Calculated properties

According to transition-state theory on r²SCAN+rVV10, tricarbonyl(trimethylenemethane)ruthenium adsorbed on a full inhibitor layer of ethanol (bound by EtOH + OH* → C2H5O* + H2O; 4.1 per nm²), less one molecule per cell, on amorphous TiO2 with 4.1 OH per nm² (1.46 nm² cell) (remark: not checked against measurements; one patch of a glass that a learned potential made; with estimated vibrations) has an Arrhenius activation energy for molecular desorption (250 °C) of 0.52 eV, a log10 of the pre-exponential factor for molecular desorption in s⁻¹ at 250 °C of 17.6, a log10 of the rate constant for non-dissociative desorption in s⁻¹ at 150 °C of 11.4 and a log10 of the rate constant for non-dissociative desorption in s⁻¹ at 250 °C of 12.6.

At the r²SCAN+rVV10 level, a 4-atom Cu cluster on Ge(100)-(2×1), with one H on each dimer atom (lowest heaped or upright form) (remark: an atom lies within the surface) shows a minimum Cu-Cu interatomic distance in the cluster of 2.35 Å, a shortest distance to a surface H atom of 1.66 Å, a Bader charge transfer from the cluster to the support (positive when the cluster loses electrons) of 0.19 e, a sum of the Hirshfeld spin moments of the cluster atoms of 0.0 Bohr magnetons and an E_adh (vs. isolated cluster at its as-adsorbed geometry, positive if bound) of 4.28 eV.

According to scalar-relativistic Hartree-Fock, the Mg–Br pair (neutral atoms, isolated) (zero of energy at infinitely separated atoms, lowest electronic state obtained) (remark: not checked against measurements) has an E_int at R = 0.5 Å of 872.9 eV, an E_int at R = 0.7 Å of 298.4 eV, an E_int at R = 0.8 Å of 180.9 eV, an E_int at R = 0.9 Å of 115.6 eV, an E_int at R = 1 Å of 77.44 eV and an E_int at R = 1.1 Å of 53.54 eV.

At the PBEsol + non-self-consistent spin-orbit coupling on rescaled r²SCAN geometries level, an unsupported (111) film with a thickness of 0.48 nm, made of Au [Fm-3m, cubic] (number of atomic layers: 2, T: 300 K, transport axis: [10-1]) (remark: not checked against measurements) shows a ballistic conductance divided by width (G_b/W) of 6.22 G₀/nm, a Sharvin conductance per unit cross section G_Sh/A of 1.02 ×10¹⁵ S/m², a Sharvin conductance per unit area relative to the bulk value of 1.12 and a conductivity ratio σ/σ_bulk assuming equal, constant relaxation times of 1.05.

According to r²SCAN+rVV10, the reaction O-H* + O-InMe2* → (O)2InMe* + CH4 (later ligand exchange; following O-H* + InMe3 → O-InMe2* + CH4; the grafted In is bonded to one O of the surface) on a-SiO2 with 4.1 OH/nm² (1.45 nm² surface cell) (remark: this method missed its lab check on barriers; one patch of a glass that a learned potential made) has an activation energy of 0.96 eV and a ΔE‡_rev (adsorbed products) of 1.01 eV.

According to rev-vdW-DF2, the surface dissociation step CH3CHCH2* + * → CH3CHCH* + H* on Hf/N-terminated HfN(100) (remark: not checked against measurements; the program warned about an electronic state) has a Δ_rE for separately adsorbed species of 0.17 eV.

At the ωB97M-V//ωB97X-D3(BJ) level, the gas-phase dissociative electron attachment e⁻ + TaCl5(NHMe2) → TaCl5⁻ + HNMe2 (remark: not checked against measurements) shows a thermochemical threshold at 0 K of -1.37 eV.

According to r²SCAN-D4//ωB97X-D3(BJ), the gas-phase electron-impact dissociative ionization CF3SF5 + e⁻ → CF3⁺ + SF5 + 2e⁻ (parent molecule: trifluoromethylsulfur pentafluoride) (remark: not checked against measurements) has a thermochemical threshold at 0 K of 11.58 eV.